[PBE+D3(BJ)] Mo2 Se3 Te5 W2 (Pm), +2.25% [100]/[010] shear strain: average nearest-neighbor distance ⟨dNN⟩ = 2.653 angstrom, shortest center-to-vertex distance in the Mo coordination polyhedron = 2.518 angstrom, distance from molybdenum to the furthest atom in its first coordination sphere = 2.864 angstrom
[PBEsol] Cd1 Ga2 Ge1 N4 (I4̄), ε_biax = +1.5% in the (001) plane, all other strains zero: average nearest-neighbor distance ⟨dNN⟩ = 1.962 angstrom, shortest center-to-vertex distance in the Ge coordination polyhedron = 1.904 angstrom, distance from germanium to the furthest atom in its first coordination sphere = 1.904 angstrom
[PBEsol] Se4 Sn1 Ta1, two-dimensional (2D) nanosheet, both in-plane lattice constants changed by +2.4%: average nearest-neighbor distance ⟨dNN⟩ = 2.631 angstrom, thickness d from the bottommost to the topmost atom = 3.349 angstrom, shortest center-to-vertex distance in the Ta coordination polyhedron = 2.581 angstrom, distance from tantalum to the furthest atom in its first coordination sphere = 2.625 angstrom
[PBEsol] calcium metavanadate (C2/m), under uniaxial strain of +1% in the [001] direction, other dimensions fixed: average nearest-neighbor distance ⟨dNN⟩ = 1.777 angstrom, shortest center-to-vertex distance in the O coordination polyhedron = 1.624 angstrom, distance from oxygen to the furthest atom in its first coordination sphere = 1.997 angstrom
[PBEsol] Ga4 N3 P1 (P4̄3m), ε_biax = +2% in the (111) plane, all other strains zero: average nearest-neighbor distance ⟨dNN⟩ = 2.049 angstrom, shortest center-to-vertex distance in the Ga coordination polyhedron = 2.020 angstrom, distance from gallium to the furthest atom in its first coordination sphere = 2.244 angstrom
[r²SCAN] GeTiO4 (P312), +1% biaxial strain in the (0001) plane, other dimensions held: average nearest-neighbor distance ⟨dNN⟩ = 1.752 angstrom, shortest center-to-vertex distance in the Ge coordination polyhedron = 1.723 angstrom, distance from germanium to the furthest atom in its first coordination sphere = 1.740 angstrom
[PBEsol] Pd1 Pt3 Se3 Te1 (Pm), at the lattice parameters of PdPt₃S₃Te: average nearest-neighbor distance ⟨dNN⟩ = 2.361 angstrom, average distance from the Se site to its 4 nearest neighbors = 2.356 angstrom
[PBEsol] ordered Zr₀.₅Ti₀.₅Si (P2₁/m), ε_biax = -4.5% in the (100) plane, all other strains zero: average nearest-neighbor distance ⟨dNN⟩ = 2.450 angstrom, shortest center-to-vertex distance in the Si coordination polyhedron = 2.343 angstrom, distance from silicon to the furthest atom in its first coordination sphere = 2.840 angstrom
[PBEsol] Mn1 Ni6 Pt1 (Fm3̄m), under uniaxial strain of +1.5% in the [001] direction, other dimensions fixed: average nearest-neighbor distance ⟨dNN⟩ = 2.519 angstrom, shortest center-to-vertex distance in the Ni coordination polyhedron = 2.519 angstrom, distance from nickel to the furthest atom in its first coordination sphere = 2.538 angstrom
[PBE] Ag8Cu7Al (P3m1), +1.5% uniaxial strain along [11-20], other dimensions held: average nearest-neighbor distance ⟨dNN⟩ = 2.695 angstrom, shortest center-to-vertex distance in the Al coordination polyhedron = 2.556 angstrom, distance from aluminum to the furthest atom in its first coordination sphere = 2.861 angstrom
[LDA] La1 Nb2 O8 Sc1 (C2), at the lattice parameters of LaYNb₂O₈: average nearest-neighbor distance ⟨dNN⟩ = 1.959 angstrom, average distance from the Sc site to its 8 nearest neighbors = 2.308 angstrom
[LDA] Cu1 In1 Pd1 (P3m1), at the lattice parameters of NiCuIn: average nearest-neighbor distance ⟨dNN⟩ = 2.528 angstrom, average distance from the Pd site to its 14 nearest neighbors = 2.768 angstrom
[PBEsol] Au2 Cd1 Sn1 (F4̄3m), at the lattice parameters of CdZn₂Sn: average nearest-neighbor distance ⟨dNN⟩ = 2.953 angstrom, average distance from the Au site to its 8 nearest neighbors = 2.953 angstrom
[PBEsol] violarite (FeNi₂S₄) (Fd3̄m), ε_biax = +1.5% in the (111) plane, all other strains zero: average nearest-neighbor distance ⟨dNN⟩ = 2.156 angstrom, shortest center-to-vertex distance in the Fe coordination polyhedron = 2.103 angstrom, distance from iron to the furthest atom in its first coordination sphere = 2.105 angstrom
[r²SCAN] La2GeBr2, sheet, +2.4% biaxial strain in its plane: average nearest-neighbor distance ⟨dNN⟩ = 3.115 angstrom, thickness d from the bottommost to the topmost atom = 6.779 angstrom, shortest center-to-vertex distance in the Br coordination polyhedron = 3.128 angstrom, distance from bromine to the furthest atom in its first coordination sphere = 3.128 angstrom
[PBE] FeNiB2 (I-4m2), +3.6% biaxial strain in the (100) plane, other dimensions held: average nearest-neighbor distance ⟨dNN⟩ = 2.005 angstrom, shortest center-to-vertex distance in the B coordination polyhedron = 1.810 angstrom, distance from boron to the furthest atom in its first coordination sphere = 1.847 angstrom
[PBEsol] Si3CGe2 (P3m1), +2.25% biaxial strain in the (0001) plane, other dimensions held: average nearest-neighbor distance ⟨dNN⟩ = 2.177 angstrom, shortest center-to-vertex distance in the C coordination polyhedron = 1.909 angstrom, distance from carbon to the furthest atom in its first coordination sphere = 1.909 angstrom
[PBE] beta-quartz silica, ε_biax = +2% in the (0001) plane, all other strains zero: average nearest-neighbor distance ⟨dNN⟩ = 1.638 angstrom, shortest center-to-vertex distance in the O coordination polyhedron = 1.638 angstrom, distance from oxygen to the furthest atom in its first coordination sphere = 1.638 angstrom
[PBEsol] Co2 Mo1 (Fd3̄m), ε_biax = +2.4% in the (001) plane, all other strains zero: average nearest-neighbor distance ⟨dNN⟩ = 2.470 angstrom, shortest center-to-vertex distance in the Co coordination polyhedron = 2.342 angstrom, distance from cobalt to the furthest atom in its first coordination sphere = 2.369 angstrom
[PBE] ordered CdS₀.₇₅Se₀.₂₅ (R3m), ε_biax = +2% in the (0001) plane, all other strains zero: average nearest-neighbor distance ⟨dNN⟩ = 2.607 angstrom, shortest center-to-vertex distance in the S coordination polyhedron = 2.589 angstrom, distance from sulfur to the furthest atom in its first coordination sphere = 2.623 angstrom
[PBEsol] Li1 Pt1 Si1 (F4̄3m), ε_biax = +3% in the (001) plane, all other strains zero: average nearest-neighbor distance ⟨dNN⟩ = 2.505 angstrom, shortest center-to-vertex distance in the Si coordination polyhedron = 2.505 angstrom, distance from silicon to the furthest atom in its first coordination sphere = 2.505 angstrom
[PBE+D3(BJ)] As1 Br1 Pb1 Sr1 (Pmm2), at the lattice parameters of SrPbAsI: average nearest-neighbor distance ⟨dNN⟩ = 2.880 angstrom, average distance from the Br site to its 2 nearest neighbors = 2.964 angstrom
[r²SCAN] tungsten dioxide, two-dimensional (2D) nanosheet: average nearest-neighbor distance ⟨dNN⟩ = 2.035 angstrom, thickness d from the bottommost to the topmost atom = 2.451 angstrom, cell length a = 2.815 angstrom, average distance from the O site to its 3 nearest neighbors = 2.035 angstrom
[PBE] monoclinic zirconium dioxide (P2₁/c), ε_biax = +3% in the (001) plane, all other strains zero: average nearest-neighbor distance ⟨dNN⟩ = 2.115 angstrom, shortest center-to-vertex distance in the Zr coordination polyhedron = 2.087 angstrom, distance from zirconium to the furthest atom in its first coordination sphere = 2.445 angstrom
[LDA] Cu5 Ni2 (R3̄m), ε_biax = +2.4% in the (0001) plane, all other strains zero: average nearest-neighbor distance ⟨dNN⟩ = 2.479 angstrom, shortest center-to-vertex distance in the Cu coordination polyhedron = 2.472 angstrom, distance from copper to the furthest atom in its first coordination sphere = 2.523 angstrom
[PBE] ordered NaCl₀.₅I₀.₅ (R3̄m), at the lattice parameters of Ag₂ClI: average nearest-neighbor distance ⟨dNN⟩ = 2.890 angstrom, average distance from the Na site to its 6 nearest neighbors = 2.953 angstrom
[PBEsol] Ti (Fm-3m), +1.6% uniaxial strain along [110], other dimensions held: average nearest-neighbor distance ⟨dNN⟩ = 2.867 angstrom, shortest center-to-vertex distance in the Ti coordination polyhedron = 2.867 angstrom, distance from titanium to the furthest atom in its first coordination sphere = 2.913 angstrom
[r²SCAN] AuAg12In3 (Pmmm), +1.6% uniaxial strain along [010], other dimensions held: average nearest-neighbor distance ⟨dNN⟩ = 2.920 angstrom, shortest center-to-vertex distance in the Ag coordination polyhedron = 2.882 angstrom, distance from silver to the furthest atom in its first coordination sphere = 3.050 angstrom
[PBEsol] Cd1 Mg2 O4 Zn1 (P3m1), ε_biax = +2% in the (112̄0) plane, all other strains zero: average nearest-neighbor distance ⟨dNN⟩ = 2.018 angstrom, shortest center-to-vertex distance in the O coordination polyhedron = 1.978 angstrom, distance from oxygen to the furthest atom in its first coordination sphere = 2.236 angstrom
[PBEsol] Ge1 In4 La3 (I4/mcm), ε_biax = +1.5% in the (110) plane, all other strains zero: average nearest-neighbor distance ⟨dNN⟩ = 3.039 angstrom, shortest center-to-vertex distance in the In coordination polyhedron = 2.949 angstrom, distance from indium to the furthest atom in its first coordination sphere = 3.542 angstrom
[PBEsol] Mo1 S1 Se1, two-dimensional (2D) nanosheet, both in-plane lattice constants changed by +2.4%: average nearest-neighbor distance ⟨dNN⟩ = 2.447 angstrom, thickness d from the bottommost to the topmost atom = 3.377 angstrom, shortest center-to-vertex distance in the Mo coordination polyhedron = 2.402 angstrom, distance from molybdenum to the furthest atom in its first coordination sphere = 2.536 angstrom
[PBE] C2 Pt1 Rb2 (P3̄m1), at the lattice parameters of K₂PtC₂: average nearest-neighbor distance ⟨dNN⟩ = 2.125 angstrom, average distance from the Rb site to its 3 nearest neighbors = 3.054 angstrom